Computed values

At the DFT-HSE06 level, rhombohedral Nb2AlC (space group R-3m) (+3% biaxial strain in the (0001) plane, other dimensions held) shows a density of states within about 0.2 eV of the Fermi level of 0.405 states/eV per atom, a mean Fermi velocity of 5.329 10⁵ m/s, an energy relative to the unstrained cell of 31.50 meV/atom and a mean in-plane stress, positive in tension of 10.75 GPa.
At the r2SCAN+SOC level, La2Si (space group Cmcm) shows a density of states within about 0.2 eV of the Fermi level of 0.831 states/eV per atom.
According to LAK, NbPd2 (space group Immm) (-1% biaxial strain in the (100) plane) has a density of states within about 0.2 eV of the Fermi level of 0.570 states/eV per atom and a mean Fermi velocity of 5.666 10⁵ m/s.
At the DFT-PBEsol level, AlB2-type HfB2 shows a density of states within about 0.2 eV of the Fermi level of 0.098 states/eV per atom.
According to DFT-PBEsol, cubic MgY3O (space group Pm-3m) has a density of states within about 0.2 eV of the Fermi level of 0.627 states/eV per atom.
At the DFT-HSE06 level, orthorhombic MoCo2B4 (space group Immm) shows a density of states within about 0.2 eV of the Fermi level of 0.185 states/eV per atom.
According to r2SCAN+SOC, SrYIr4 (space group F-43m) has a density of states within about 0.2 eV of the Fermi level of 0.891 states/eV per atom.
According to OFR2, rhombohedral Pb2Si3C4Ge (space group R3m) (at 6 GPa) has a density of states within about 0.2 eV of the Fermi level of 0.109 states/eV per atom.
According to DFT-HSE06, V3C4 (space group Immm) has a density of states within about 0.2 eV of the Fermi level of 0.327 states/eV per atom.
According to DFT-HSE06, orthorhombic SnCSi (space group Imm2) has a density of states within about 0.2 eV of the Fermi level of 0.143 states/eV per atom.
At the DFT-r2SCAN level, tetragonal PtPd2In3 (space group P4/mmm) shows a density of states within about 0.2 eV of the Fermi level of 0.332 states/eV per atom, a Drude plasma energy (mean over directions) of 7.305 eV, a Drude plasma energy (in the basal plane) of 7.507 eV, a Drude plasma energy (along c) of 6.883 eV, a resistivity times mean free path, ρλ (mean over directions) of 10.12 10⁻¹⁶ Ω m² and a resistivity times mean free path, ρλ (in the basal plane) of 9.561 10⁻¹⁶ Ω m².
At the optB88-vdW level, ScRu3B2 (space group P6/mmm) (on the lattice of LuRu3B2) shows a density of states within about 0.2 eV of the Fermi level of 0.635 states/eV per atom.
At the DFT-r2SCAN level, Ti2TaAu (space group Ama2) (remark: doubtful: the average over energy may be far from the value at the Fermi level itself, and can even change the other way) shows a density of states within about 0.2 eV of the Fermi level of 0.655 states/eV per atom.
At the mBEEF level, cubic MnCo2Sn (space group Fm-3m) (+2.25% shear strain between [110] and [001]) shows a density of states within about 0.2 eV of the Fermi level of 0.528 states/eV per atom, a mean Fermi velocity of 4.227 10⁵ m/s, a spin polarisation near the Fermi level of 0.76 % and a largest spin moment on one atom of 3.523 μB. Experimentally, unstrained MnCo2Sn (L2_1, Fm-3m) has an ordered moment of 4 μB (for Mn).
At the LAK level, trigonal TaMo2SiC4 (space group P3m1) shows a density of states within about 0.2 eV of the Fermi level of 0.122 states/eV per atom.
According to DFT-PBEsol, tetragonal Fr2ZnF5 (space group P4/mmm) (-1% uniaxial strain along [110]) (remark: doubtful: the average over energy may be far from the value at the Fermi level itself, and can even change the other way) has a density of states within about 0.2 eV of the Fermi level of 0.888 states/eV per atom.
According to DFT-r2SCAN, tetragonal Fr2WOCl5 (space group I4mm) (at 8 GPa) has a density of states within about 0.2 eV of the Fermi level of 0.351 states/eV per atom.
At the DFT-PBEsol level, D022 VNi3 (+0.75% biaxial strain in the (001) plane) shows a density of states within about 0.2 eV of the Fermi level of 0.658 states/eV per atom, a mean Fermi velocity of 2.719 10⁵ m/s, an energy relative to the unstrained cell of 1.259 meV/atom and a mean in-plane stress, positive in tension of 2.509 GPa.
According to GFN1-xTB (tight binding), ZrPt2SSe5 (space group P3m1) (remark: doubtful: it relaxed to a cell whose proportions differ from the given one's by over 8%) has a density of states within about 0.2 eV of the Fermi level of 0.749 states/eV per atom.
At the DFT (LDA) level, tetragonal Ti3WZn2 (space group P4/mmm) (on the lattice of Ti3WAl2) shows a density of states within about 0.2 eV of the Fermi level of 0.841 states/eV per atom.
At the HISS level, rhombohedral BaAuZn2 (space group R3m) (on the lattice of BaCuZn2) shows a density of states within about 0.2 eV of the Fermi level of 0.397 states/eV per atom and a mean Fermi velocity of 7.415 10⁵ m/s.
According to r2SCAN+SOC, hexagonal Hf4AsN2S (space group P-6m2) has a density of states within about 0.2 eV of the Fermi level of 0.354 states/eV per atom.
According to GFN1-xTB (tight binding), orthorhombic Si2CGe (space group Pmn21) (+2.4% uniaxial strain along [010], other dimensions held) has a density of states within about 0.2 eV of the Fermi level of 0.091 states/eV per atom, an energy relative to the unstrained cell of 6.898 meV/atom and a uniaxial stress, positive in tension of 5.431 GPa.
According to r2SCAN+SOC, hexagonal Ba2InAuAs2 (space group P-6m2) has a density of states within about 0.2 eV of the Fermi level of 0.532 states/eV per atom.
According to vdW-DF-cx, WPtS2Se2 (space group C2/m) has a density of states within about 0.2 eV of the Fermi level of 0.453 states/eV per atom.
At the DFT-HSE06 level, CoAl5 (space group P4/mmm) shows a density of states within about 0.2 eV of the Fermi level of 0.269 states/eV per atom.
At the AM05+SOC level, cubic La3YO (space group Pm-3m) (at 1.5 GPa) shows a density of states within about 0.2 eV of the Fermi level of 0.865 states/eV per atom.
At the DFT-HSE06 level, orthorhombic PtPdAgMg (space group Pmmm) shows a density of states within about 0.2 eV of the Fermi level of 0.300 states/eV per atom, a mean Fermi velocity of 8.311 10⁵ m/s, a shear modulus (Hill average) of 50.14 GPa, a Young's modulus (Hill average) of 133.5 GPa, a Poisson's ratio (Hill average) of 0.332 and a longitudinal speed of sound in a polycrystal of 4.189 km/s.
According to DFT-r2SCAN, rhombohedral Zr2ZnAl3 (space group R-3m) has a density of states within about 0.2 eV of the Fermi level of 0.487 states/eV per atom.
According to DFT (LDA), tetragonal Cd2PtAg (space group P4/mmm) (on the lattice of Mg2PtAg) has a density of states within about 0.2 eV of the Fermi level of 0.306 states/eV per atom and a mean Fermi velocity of 10.12 10⁵ m/s.
At the HSEsol level, orthorhombic TlCu2Bi (space group Pmmn) shows a density of states within about 0.2 eV of the Fermi level of 0.290 states/eV per atom.
According to DFT-PBEsol, Co2AlGe (space group P4/mmm) has a density of states within about 0.2 eV of the Fermi level of 0.393 states/eV per atom, a mean Fermi velocity of 4.477 10⁵ m/s, a spin polarisation near the Fermi level of 22.75 %, a shear modulus (Hill average) of 90.46 GPa, a Young's modulus (Hill average) of 235.6 GPa and an elastic constant C11 of 331.3 GPa.